Calculated properties

We ran r2SCAN meta-GGA on NaAuO₂ (space group Cmcm, orthorhombic) and found that its number of electrons in occupied 5d states per Au atom is 8.8, its normalized first moment of the occupied Au 5d projected density of states about the VBM is -4.31 eV, its number of electrons in occupied 2p states per O atom is 5.0 and its normalized first moment of the occupied O 2p projected density of states about the VBM is -3.13 eV.